Computed values

- N4Nb2TaZr in P4mm: PBEsol+DMFT (remark: doubtful: differences from other cells or methods may come from unequal k-meshes, smearings or other settings) quasiparticle mass enhancement 1/Z 1.074
- Au2Ti3Zr3 in R32: PBEsol+DMFT (remark: doubtful: differences from other cells or methods may come from unequal k-meshes, smearings or other settings) quasiparticle mass enhancement 1/Z 1.137
- MgCo5 in P-62m, on the lattice of MgRh5: PBEsol+DMFT (remark: doubtful: a control may not isolate what it is meant to, or may not be quite as described) quasiparticle mass enhancement 1/Z 3.412
- C2Ge2Hf3Ti in P3m1: PBEsol+DMFT (remark: doubtful: differences from other cells or methods may come from unequal k-meshes, smearings or other settings) quasiparticle mass enhancement 1/Z 1.034
- N4Nb2TaTi in P4mm: PBEsol+DMFT (remark: doubtful: differences from other cells or methods may come from unequal k-meshes, smearings or other settings) quasiparticle mass enhancement 1/Z 1.110